DFT results

Formula, Space group, System, Method, Result
trigonal Mo3Se5Te3Zr, No. 156, -, rev-vdW-DF2, theoretical density 6.972 g cm⁻³; mean nearest-neighbour (NN) spacing 2.654 angstrom; lattice parameter a 3.510 angstrom; c-axis length 25.83 angstrom; mean Mo-site bond distance (CN = 6) 2.664 angstrom
rhombohedral HfNb2O10Zr2, No. 166, +1% biaxial strain in the (0001) plane, SevenNet-0 (machine-learned potential), atomic volume 11.0 Å^3/atom
tetragonal PtSi2Ti, No. 123, -, r2SCAN meta-GGA, DOS near EF (about ±0.2 eV) 0.560 states/eV per atom; mean magnitude of the group velocity on the Fermi surface 4.767 10⁵ m/s
hexagonal GaInSe2, No. 187, on the lattice of InGaS2, HSE06@PBE, calculated minimum vertical band gap 1.651 eV
AlGa5Se6, -, "sheet, -1.5% biaxial strain in its plane", PET-MAD-S 1.6+D3(BJ) (machine-learned potential), strain energy 4.484 meV/atom; mean in-plane 2D stress (positive = tensile) -1.629 N/m
Ba3Ti2O7, Fmm2, -, AM05, calculated band gap 2.24 eV
B2 rhodium aluminide, -, -, rSCAN, DOS near EF (about ±0.2 eV) 0.250 states/eV per atom; mean magnitude of the group velocity on the Fermi surface 6.076 10⁵ m/s
tetragonal AsGa4N2P, No. 121, "+3% biaxial strain in the (110) plane, other dimensions held", r2SCAN meta-GGA, strain energy 23.79 meV/atom; average of the two in-plane principal stresses (tension taken as positive) 7.428 GPa